First-principles data

Crystal, Space group, Case, Functional, Remark, Result
Al₂Mn₃PdZr₂, "P3m1, No. 156", non-spin-polarized, hybrid DFT (HSE06), -, DOS near EF (about ±0.2 eV) 0.518 states/eV per atom; energy relative to the FM-initialized state 2026 meV per Mn atom
Ti2Ge, I4/mcm, -, DFT (r2SCAN), -, E_form -0.6 eV/atom
Cd₃MgSeTe₃, "P3m1, No. 156", -, PET-OMat-S (machine-learned potential), without LO-TO splitting, maximum zone-center phonon frequency (no LO-TO splitting) 252 cm⁻¹
C₂IKN₂, "C2/m, No. 12", uniaxial strain ε = +2% along [010], PET-OMat-S+D3(BJ) (machine-learned potential), -, atomic volume 25 Å^3/atom
Sb₄SiSnZn₂, "I4̄, No. 82", -, hybrid DFT (HSE06), -, computed energy band gap 0.9 eV
NiPdPt₅Si₂, "I4̄m2, No. 119", -0.5% equibiaxial strain in (001), DFT (PBEsol), -, computed energy band gap 0.0 eV
ordered BeS₀.₅Te₀.₅, "I4̄2d, No. 122", -, DFT (r2SCAN), -, hole effective mass (harmonic mean over directions) 0.552 m_0; Hill shear modulus 54.36 GPa; VRH-averaged elastic modulus E 131.3 GPa; C11 127.5 GPa; C12 47.61 GPa
In₃Te₂, "R3̄m, No. 166", pressure: 3 GPa, PET-MAD-S 1.6 (machine-learned potential), -, atomic volume 28 Å^3/atom
Li2SrGeSe4, I-42m, at 0.5 GPa, DFT (r2SCAN), -, hole effective mass (harmonic mean over directions) 0.649 m_0; median energy of optical transitions 5.932 eV
Cu₅NiPt₂, "Pmmm, No. 47", -, DFT (PBEsol), -, atomic volume 12 Å^3/atom
ordered In₀.₅Al₀.₅S, "I4̄2d, No. 122", -, DFT (LDA), doubtful: it relaxed to a cell whose proportions differ from the given one's by over 8%, computed Eg^dir 1.543 eV
Be₂N₃P, "Cmc2₁, No. 36", -, DFT (r2SCAN), -, computed Eg^dir 5.769 eV